compound, symmetry, expt., functional, G [GPa], E [GPa]
lithium vanadium oxide (Li₂VO₃), "C2/m, monoclinic", -, r2SCAN+U, 77, 189
Ga₄SbSi₃P₃N₁₂, "P4̄3n, cubic", -, r2SCAN meta-GGA, 95, 241
calcium ruthenium oxide (Ca₂Ru₂O₇), "Ima2, orthorhombic", -, r2SCAN meta-GGA, 88, 223
LaLuTi2O5S2, I4mm, -, r2SCAN meta-GGA, 63, 165
Nb2SeS, P-6m2, -, r2SCAN meta-GGA, 94, 239
Fe₃GaAsTe₃, "P3̄m1, trigonal", -, r2SCAN meta-GGA, 12, 31
copper tantalum oxide (Cu₃Ta₇O₁₉), "P1̄, triclinic", -, r2SCAN+U, 88, 234
Ge₅Si₇As₂, "P3m1, trigonal", -, r2SCAN+D4, 40, 96
gallium aluminum nitride (GaAlN₂), "P3m1, trigonal", -, r2SCAN+rVV10, 122, 306
hafnium zirconium oxide (HfZrO), "P2₁/c, monoclinic", -, r2SCAN meta-GGA, 105, 263
sodium silver indium oxide (NaAgIn₂O₄), "P6₃/mmc, hexagonal", -, r2SCAN meta-GGA, 38, 103
AgAl5, P63/mmc, -, r2SCAN meta-GGA, 33, 90
α-Hg₂MoO₄, -, -, r2SCAN+rVV10, 19, 52
PbGeF₆, "R3̄, rhombohedral", -, r2SCAN meta-GGA, 26, 67
uranium tantalum carbide (UTaC₂), "R3̄m, rhombohedral", -, r2SCAN meta-GGA, 153, 375
Tm₆C₂O₂N, "P3̄m1, trigonal", -, r2SCAN meta-GGA, 56, 146
mercury cadmium selenide (HgCdSe₂), "P4̄m2, tetragonal", -, r2SCAN+rVV10, 13, 37
scandium titanium boride (Sc₃TiB₈), "Fmmm, orthorhombic", -, r2SCAN meta-GGA, 220, 489
half-Heusler TiCoSb, -, "Young's modulus = 196 GPa (half-Heusler, polycrystal, spark plasma sintered, PEM)", r2SCAN meta-GGA, 85, 215
praseodymium magnesium nickel oxide (Pr₂MgNiO₆), "P2₁/m, monoclinic", -, r2SCAN meta-GGA, 83, 210
In₄Te₇Se₃, "P2/m, monoclinic", -, r2SCAN+rVV10, 12, 29
AgMgBe₂AlTe₅, "P1, triclinic", -, r2SCAN+rVV10, 23, 60
manganese nickel germanide (MnNi₂Ge₃), "Pnma, orthorhombic", -, r2SCAN meta-GGA, 58, 149
strontium carbide (Sr₂C₃), "I4̄3d, cubic", -, DFT (PBEsol), 34, 86
beryllium phosphide (Be₃P₂), "P4̄2₁m, tetragonal", -, r2SCAN+rVV10, 75, 180
Re2SiO6, P-31m, -, r2SCAN meta-GGA, 213, 528
SrCa2PbTe4, P4/mmm, -, r2SCAN+rVV10, 25, 61
barium tin sulfide (BaSn₅S₆), "P2₁, monoclinic", -, r2SCAN+rVV10, 21, 53
Ta₃NbMo₂C₂N₄, "Pm, monoclinic", -, r2SCAN meta-GGA, 245, 597
Dy-Mg-Zn compound DyMg₂Zn, "F4̄3m, cubic", -, r2SCAN meta-GGA, 33, 83
potassium barium indium telluride (KBa₂InTe₃), "R3m, rhombohedral", -, r2SCAN+rVV10, 9, 24
fergusonite YNbO4, C2/c, -, r2SCAN+rVV10, 67, 176